DFT results

With a collision-limit estimate on ωB97M-V//PBE0-D3(BJ), we obtain for the gas-phase reaction BEt3 → BEt2 + Et (remark: not checked against measurements) an upper bound on log10(k∞/s⁻¹) at 200 °C of -25.8, an upper bound on log10(k∞/s⁻¹) at 300 °C of -17.7 and an upper bound on log10(k∞/s⁻¹) at 400 °C of -11.9. With a collision-limit estimate on CCSD(T)//PBE0-D3(BJ), we obtain for the gas-phase reaction GaMe2(OH) → GaMe(OH) + Me (remark: not checked against measurements) an upper bound on log10(k∞/s⁻¹) at 200 °C of -16.6, an upper bound on log10(k∞/s⁻¹) at 300 °C of -10.5 and an upper bound on log10(k∞/s⁻¹) at 400 °C of -6.3. With a collision-limit estimate on ωB97M-V//PBE0-D3(BJ), we obtain for the gas-phase reaction Sn(NH2)4 → Sn(NH2)3 + NH2 (remark: not checked against measurements) an upper bound on log10(k∞/s⁻¹) at 200 °C of -15.1, an upper bound on log10(k∞/s⁻¹) at 300 °C of -9.2 and an upper bound on log10(k∞/s⁻¹) at 400 °C of -5.1. Calculations on the gas-phase reaction AsFCl2 → AsCl2 + F with a collision-limit estimate on r2SCAN-D4//PBE0-D3(BJ) (remark: not checked against measurements) yield an upper bound on log10(k∞/s⁻¹) at 200 °C of -31.4, an upper bound on log10(k∞/s⁻¹) at 300 °C of -23.0 and an upper bound on log10(k∞/s⁻¹) at 400 °C of -17.1. Calculations on the gas-phase reaction Co(CO)2(NO)(N2) → Co(CO)2(NO) + N2 with a collision-limit estimate on r2SCAN-D4//PBE0-D3(BJ) (remark: not checked against measurements; the functionals disagree widely; the program warned about an electronic state) yield an upper bound on log10(k∞/s⁻¹) at 200 °C of 7.7, an upper bound on log10(k∞/s⁻¹) at 300 °C of 9.4 and an upper bound on log10(k∞/s⁻¹) at 400 °C of 10.5. With a collision-limit estimate on ωB97M-V//PBE0-D3(BJ), we obtain for the gas-phase reaction TeHMe → TeH + Me (remark: not checked against measurements; spin-orbit coupling is treated only roughly) an upper bound on log10(k∞/s⁻¹) at 200 °C of -7.1, an upper bound on log10(k∞/s⁻¹) at 300 °C of -3.0 and an upper bound on log10(k∞/s⁻¹) at 400 °C of 0.0. With a collision-limit estimate on PBE0-D3(BJ), we obtain for the gas-phase reaction [AlMe2(OMe)]2 → 2 AlMe2(OMe) (remark: not checked against measurements) an upper bound on log10(k∞/s⁻¹) at 200 °C of -6.4, an upper bound on log10(k∞/s⁻¹) at 300 °C of -1.8 and an upper bound on log10(k∞/s⁻¹) at 400 °C of 1.4. With a collision-limit estimate on PBE0-D3(BJ), we obtain for the gas-phase reaction BCl(OiPr)2 → B(OiPr)2 + Cl (remark: not checked against measurements) an upper bound on log10(k∞/s⁻¹) at 200 °C of -38.4, an upper bound on log10(k∞/s⁻¹) at 300 °C of -28.7 and an upper bound on log10(k∞/s⁻¹) at 400 °C of -21.8. With a collision-limit estimate on r2SCAN-D4//PBE0-D3(BJ), we obtain for the gas-phase reaction CdI2 → CdI + I (remark: not checked against measurements) an upper bound on log10(k∞/s⁻¹) at 200 °C of -13.1, an upper bound on log10(k∞/s⁻¹) at 300 °C of -7.8 and an upper bound on log10(k∞/s⁻¹) at 400 °C of -4.1. With a collision-limit estimate on r2SCAN-D4//PBE0-D3(BJ), we obtain for the gas-phase reaction [GaF3]2 → 2 GaF3 (remark: not checked against measurements) an upper bound on log10(k∞/s⁻¹) at 200 °C of -1.1, an upper bound on log10(k∞/s⁻¹) at 300 °C of 2.2 and an upper bound on log10(k∞/s⁻¹) at 400 °C of 4.6. Calculations on the gas-phase reaction SbCl3(NH3) → SbCl3 + NH3 with a collision-limit estimate on r2SCAN-D4//PBE0-D3(BJ) (remark: not checked against measurements) yield an upper bound on log10(k∞/s⁻¹) at 200 °C of 11.8 and an upper bound on log10(k∞/s⁻¹) at 300 °C of 12.6. Calculations on the gas-phase reaction V(nPr)4 → V(nPr)3 + nPr with a collision-limit estimate on ωB97M(2)//PBE0-D3(BJ) (remark: not checked against measurements) yield an upper bound on log10(k∞/s⁻¹) at 200 °C of -2.5, an upper bound on log10(k∞/s⁻¹) at 300 °C of 1.5 and an upper bound on log10(k∞/s⁻¹) at 400 °C of 4.3. With a collision-limit estimate on r2SCAN-D4//PBE0-D3(BJ), we obtain for the gas-phase reaction Zr(SiH3)(OMe)3 → Zr(SiH3)(OMe)2 + OMe (remark: not checked against measurements) an upper bound on log10(k∞/s⁻¹) at 200 °C of -33.5, an upper bound on log10(k∞/s⁻¹) at 300 °C of -24.3 and an upper bound on log10(k∞/s⁻¹) at 400 °C of -17.8. Calculations on the gas-phase reaction AlCl2(SMe) → AlCl2 + SMe with a collision-limit estimate on ωB97M(2)//PBE0-D3(BJ) (remark: not checked against measurements) yield an upper bound on log10(k∞/s⁻¹) at 200 °C of -22.2, an upper bound on log10(k∞/s⁻¹) at 300 °C of -15.1 and an upper bound on log10(k∞/s⁻¹) at 400 °C of -10.1. With a collision-limit estimate on PBE0-D3(BJ), we obtain for the gas-phase reaction AlMeCl2(py) → AlMeCl2 + pyridine (py: pyridine) (remark: not checked against measurements) an upper bound on log10(k∞/s⁻¹) at 200 °C of 2.2, an upper bound on log10(k∞/s⁻¹) at 300 °C of 5.1 and an upper bound on log10(k∞/s⁻¹) at 400 °C of 7.0. With a collision-limit estimate on CCSD(T)//PBE0-D3(BJ), we obtain for the gas-phase reaction Mg(OSiMe3)2 → Mg(OSiMe3) + OSiMe3 (remark: not checked against measurements) an upper bound on log10(k∞/s⁻¹) at 200 °C of -35.2, an upper bound on log10(k∞/s⁻¹) at 300 °C of -25.7 and an upper bound on log10(k∞/s⁻¹) at 400 °C of -19.0. With a collision-limit estimate on PBE0-D3(BJ), we obtain for the gas-phase reaction SiH3(OEt) → SiH2(OEt) + H (remark: not checked against measurements) an upper bound on log10(k∞/s⁻¹) at 200 °C of -23.3, an upper bound on log10(k∞/s⁻¹) at 300 °C of -16.2 and an upper bound on log10(k∞/s⁻¹) at 400 °C of -11.3. With a collision-limit estimate on r2SCAN-D4//PBE0-D3(BJ), we obtain for the gas-phase reaction Zr(NHMe)(NMe2)3 → Zr(NMe2)3 + NHMe (remark: not checked against measurements) an upper bound on log10(k∞/s⁻¹) at 200 °C of -21.2, an upper bound on log10(k∞/s⁻¹) at 300 °C of -14.3 and an upper bound on log10(k∞/s⁻¹) at 400 °C of -9.4. Calculations on the gas-phase reaction TaCl(NH2)4 → TaCl(NH2)3 + NH2 with a collision-limit estimate on CCSD(T)//PBE0-D3(BJ) (remark: not checked against measurements) yield an upper bound on log10(k∞/s⁻¹) at 200 °C of -21.0, an upper bound on log10(k∞/s⁻¹) at 300 °C of -14.0 and an upper bound on log10(k∞/s⁻¹) at 400 °C of -9.1. Calculations on the gas-phase reaction Co(acac)3 → Co(acac)2 + acac (acac: acetylacetonato) with a collision-limit estimate on PBE0-D3(BJ) (remark: not checked against measurements; the functionals disagree widely) yield an upper bound on log10(k∞/s⁻¹) at 200 °C of 6.4, an upper bound on log10(k∞/s⁻¹) at 300 °C of 9.4 and an upper bound on log10(k∞/s⁻¹) at 400 °C of 11.5. With a collision-limit estimate on PBE0-D3(BJ), we obtain for the gas-phase reaction ScCp2H → ScCp2 + H (remark: not checked against measurements) an upper bound on log10(k∞/s⁻¹) at 200 °C of -13.0, an upper bound on log10(k∞/s⁻¹) at 300 °C of -7.8 and an upper bound on log10(k∞/s⁻¹) at 400 °C of -4.2. With a collision-limit estimate on r2SCAN-D4//PBE0-D3(BJ), we obtain for the gas-phase reaction Hf(OMe)4 → Hf(OMe)3 + OMe (remark: not checked against measurements) an upper bound on log10(k∞/s⁻¹) at 200 °C of -29.6, an upper bound on log10(k∞/s⁻¹) at 300 °C of -20.7 and an upper bound on log10(k∞/s⁻¹) at 400 °C of -14.4. Calculations on the gas-phase reaction Zr(hmds)(OMe)3 → Zr(OMe)3 + hmds (hmds: bis(trimethylsilyl)amido) with a collision-limit estimate on ωB97M-V//PBE0-D3(BJ) (remark: not checked against measurements) yield an upper bound on log10(k∞/s⁻¹) at 200 °C of -28.2, an upper bound on log10(k∞/s⁻¹) at 300 °C of -19.5 and an upper bound on log10(k∞/s⁻¹) at 400 °C of -13.4. Calculations on the gas-phase reaction BMeF2 → BF2 + Me with a collision-limit estimate on CCSD(T)//PBE0-D3(BJ) (remark: not checked against measurements) yield an upper bound on log10(k∞/s⁻¹) at 200 °C of -32.2, an upper bound on log10(k∞/s⁻¹) at 300 °C of -23.4 and an upper bound on log10(k∞/s⁻¹) at 400 °C of -17.2.